Simulation summary

Crystal	Case	Method	Remark	Result
bare Cu(111) surface	reaction HfCl4 → HfCl3* + Cl* at a full inhibitor layer of 1,2-ethanedithiol (bound by ethanedithiol → C2H5S2* + ½ H2; 6.1 per nm²), less one molecule per cell,, 1.48 nm² supercell	r2SCAN+rVV10	not checked against measurements; a surface atom is drawn up, over an unknown barrier; an unconfirmed saddle; the reference layer relaxed to a lower form	transition-state energy referenced to the reactants at infinite separation 0.73 eV; activation energy E<sub>a</sub> referenced to the adsorbed state 1.98 eV; E<sub>TS</sub>(inhibited) − E<sub>TS</sub>(uninhibited), each at its best site 1.84 eV
fluorine-functionalized amorphous HfO<sub>2</sub> at a coverage of 6.7 F/nm²	reaction Ru(tmm)(CO)3 → Ru(tmm)(CO)2* + CO (Ru(tmm)(CO)3 = tricarbonyl(trimethylenemethane)ruthenium) at a full inhibitor layer of aniline (bound by aniline → aniline*; 3.3 per nm²), less one molecule per cell,, 1.19 nm² supercell	rev-vdW-DF2//r2SCAN+rVV10	not checked against measurements; one patch of a glass that a learned potential made; the slab has a lower form	transition-state energy referenced to the reactants at infinite separation 1.32 eV; activation energy E<sub>a</sub> referenced to the adsorbed state 1.96 eV; E<sub>TS</sub>(inhibited) − E<sub>TS</sub>(uninhibited), each at its best site 0.42 eV; ΔE, separated reactants → adsorbed products 1.08 eV; reaction energy from the separated reactants to the separated products 1.35 eV
bare Ru(0001) surface	reaction [C12H28NSi]* + HfCl4 → Cl* + [C12H28NSi]HfCl3* at a full inhibitor layer of (dimethylamino)dimethyl(octyl)silane (bound by SiMe2(nOct)(NMe2) → SiC12H28N* + ½ H2; 1.9 per nm²), less one molecule per cell,, 1.57 nm² supercell	r2SCAN+rVV10	not checked against measurements; from a constrained structure, not a true saddle; the reference layer relaxed to a lower form	transition-state energy referenced to the reactants at infinite separation 0.15 eV; activation energy E<sub>a</sub> referenced to the adsorbed state 0.65 eV